Calculated properties

When nickel oxide (NiO) (space group P42/mmc) is calculated with AM05, the calculated band gap E_g is 0.00 eV. When NiO (phase not stated) is measured, the band gap is 3.6 eV (approximate, p-type).

We ran GGA-PBEsol on palladium(II) selenide (PdSe) (space group P42/mmc) (at 1.5 GPa) and found that its electronic density of states near the Fermi level (within about 0.2 eV) is 0.322 states/eV per atom, its mean magnitude of the group velocity on the Fermi surface is 2.538 10⁵ m/s, its ħω_p (directional average) is 1.592 eV, its ω_p (basal plane) is 1.400 eV, its Drude plasma energy ħω_p along the c axis is 1.919 eV and its direction-averaged resistivity scaling figure of merit (ρ_0λ) is 61.66 10⁻¹⁶ Ω m².

When Y6WO12 (space group R-3) is calculated with r²SCAN, the lowest q = 0 optical phonon frequency ν_opt (minus sign if imaginary) is 113.1 cm⁻¹, the average high-frequency dielectric constant is 4.208, the static refractive index n(0) averaged over directions is 2.051 and the Δn (n_e − n_o) is -0.052.

We ran WC on CrMnCoSi (space group F-43m) (remark: doubtful) and found that its net spin moment is 0.51 μB/atom.

We ran r²SCAN on γ''-NbNi3 (space group I4/mmm) (+1% uniaxial strain along [110], other dimensions held) and found that its avg. NN distance r_NN is 2.550 Å, its shortest Ni–neighbor distance in the first coordination shell is 2.550 Å and its longest center-to-vertex distance in the Ni coordination polyhedron is 2.592 Å.

We ran SevenNet-0 (machine-learned potential) on Zn4As2IBr (space group I-4) and found that its atomic volume is 27.9 A^3/atom.

When ZnCd2HgS4 (space group P-42m) is calculated with r²SCAN, the lowest q = 0 optical phonon frequency ν_opt (minus sign if imaginary) is 36.61 cm⁻¹.

We ran rVV10 on gamma-HAlO2 (space group Cmc21) and found that its calculated band gap E_g is 4.91 eV.

We ran LAK on LaNiAl (space group C2/m) and found that its electronic density of states near the Fermi level (within about 0.2 eV) is 0.447 states/eV per atom.

We ran LDA on CsZnInBr5Cl (space group P1) (remark: doubtful: it includes the strain energy of another functional's geometry) and found that its heat of formation is -1.33 eV per atom.

We ran r²SCAN+D3(BJ) on KLuSe2 (space group P-3m1) (remark: without LO-TO splitting) and found that its maximum zone-center phonon frequency (no LO-TO splitting) is 187 cm⁻¹.

We ran BLYP on Cu2HgSiSeTe3 (space group Cm) and found that its calculated band gap E_g is 0.00 eV.